DFT results

At the r2SCAN+rVV10 level, initially bare RuAl(110), after adsorbing 1.0 Cl per nm² (1.00 nm² cell) (remark: from a provisional projection; r2SCAN+rVV10's magnetism here may be an artefact) shows a ⟨ICOHP⟩ of intact Al–Ru back bonds, before modification, surface Al sites taking up 1 added Cl of -1.89 eV and a ⟨ICOHP⟩ of intact Al–Ru backbonds, after modification, surface Al with 1 added Cl of -1.72 eV.
At the r2SCAN+rVV10 level, Ru(0001), with a quarter layer of O in hcp hollows (2×2), after adsorbing 4.0 F per nm² (1.01 nm² cell) (remark: from a provisional projection) shows an initial-state average ICOHP of the back bonds to Ru left unbroken, for surface Ru that gains 1 added F neighbours of -1.54 eV and a ⟨ICOHP⟩ of intact Ru–Ru backbonds, after modification, surface Ru with 1 added F of -1.49 eV.